DFT results

C substituting for N (next to 3 Al and 1 Ga) in Ga2AlN3 [P3m1] (1 in 12) was studied in vdW-DF-cx (remark: doubtful: it includes the strain energy of another functional's geometry), where its substitutional energy equals 4.76 eV. A Bi$_\text{W}$ center (next to 3 S and 3 Te) in MoS$_{3}$TeW [P3m1] (1 in 6) was studied in optB88-vdW (remark: doubtful: it includes the strain energy of another functional's geometry), where its substitutional energy equals 4.35 eV. A Nb$_\text{Ti}$ center in ordered Hf$_{0.75}$Ti$_{0.25}$N [Pm$\bar{3}$m] (1 in 4) was studied in PBE (remark: doubtful: it includes the strain energy of another functional's geometry), where its substitutional energy equals 1.31 eV. A Ba$_\text{Sr}$ center in α-ThSi2-type Si$_{2}$Sr (1 in 10) was studied in PET-MAD-S 1.6 (machine-learned potential), where its substitutional energy equals 0.14 eV. A Ge$_\text{Ga}$ center in ordered Ga$_{0.5}$Al$_{0.5}$Sb [R3m] (1 in 7) was studied in LDA (remark: doubtful: it includes the strain energy of another functional's geometry), where its substitutional energy equals 1.06 eV. A Bi$_\text{Se}$ center in S$_{3}$SeSnTi [P3m1] (1 in 4) was studied in PBE+D3(BJ), where its substitutional energy equals 1.59 eV. A Sr$_\text{Ba}$ center (5-fold site) in Al$_{5}$Ba$_{5}$Pb [P$\bar{6}$m2] (1 in 15) was studied in vdW-DF-cx (remark: doubtful: it includes the strain energy of another functional's geometry), where its substitutional energy equals -0.08 eV. As substituting for Te (site 3 of 6) in a sheet of Bi3SbTe6 (1 in 12) was studied in MACE-MPA-0 (machine-learned potential), where its substitutional energy equals 1.02 eV.